DFT results

formula	symmetry	case	functional	remark	net spin moment of the cell [μB]	largest spin moment on one atom [μB]
Hf2Sn2S3Se5	Pm	chlorine dopant on a selenium site (ClSe) (site 2 of 5), 1/10 substitution	PBE+D3(BJ)	doubtful	0.370	0.059